First-principles data

Calculations on a neutral manganese-on-germanium antisite defect in a sheet of Mn$_{2}$GeI$_{6}$ (36-atom supercell) with r2SCAN (remark: not the ground state) yield a net spin moment of the cell of 45 μB and a largest spin moment on one atom of 4.664 μB.

Calculations on a neutral indium vacancy in rhombohedral ordered In$_{0.5}$Al$_{0.5}$O (space group R$\bar{3}$m, No. 166) (28-atom supercell) with HSE12s (remark: doubtful) yield a net spin moment of the cell of 0.250 μB and a largest spin moment on one atom of 0.021 μB.